Calculated properties

## monoclinic AlGaInP₃ in Cm, No. 8
SCAN results
calculated band gap: 1.82 eV

## K3Na3H4F2 in Cm
DD-r²SCANH results
calculated band gap: 6.42 eV

## tetragonal Pd₂NbTi in P4/mmm, No. 123
optB88-vdW results
calculated band gap: 0.00 eV

## PbBr3 in C2/m, +1.12% shear strain between [100] and [010]
DSH+SOC results
calculated band gap: 3.22 eV

## orthorhombic TiHfC in Pmn2₁, No. 31
HSE06 results
calculated band gap: 0.00 eV

## MgZnCdHgSe4 in I-4
PBEsol+U results
calculated band gap: 0.63 eV

## monoclinic ZrMg₂S₄ in C2/m, No. 12
r²SCAN+D3(BJ)-ATM results
calculated band gap: 1.59 eV

## trigonal BiInCsH in P3m1, No. 156
SCAN0 results
remark: doubtful
calculated band gap: 1.06 eV

## monoclinic AgBTe₂ in C2/m, No. 12
r2SCAN results
calculated band gap: 0.00 eV

## tetragonal GaLiI₄ in I4̄, No. 82
LMBJ results
calculated band gap: 3.49 eV

## Mg2CrSO8 in Amm2
GW (G0W0@HSE06) results
calculated band gap: 5.69 eV

## tetragonal ordered SnSe₀.₂₅Te₀.₇₅ in P4/mmm, No. 123, at the lattice parameters of Pb₄SeTe₃
rSCAN results
calculated band gap: 0.00 eV

## NaCl-type InP, -2.25% strain applied along the [111] axis
HSE06 results
calculated band gap: 0.00 eV
experiment: unstrained InP (zinc-blende, F-43m): band gap 1.29 eV

## orthorhombic HfSeH₂ in Pmn2₁, No. 31, -1% strain applied along the [100] axis
HSE06 results
calculated band gap: 0.67 eV

## rhombohedral AlV₃Nb₂ in R3̄m, No. 166, +2.4% biaxial strain in (112̄0), no Poisson relaxation
HSE06 results
calculated band gap: 0.00 eV

## rhombohedral ScSb₃SeTe₅ in R3m, No. 160
PBEsol results
calculated band gap: 0.31 eV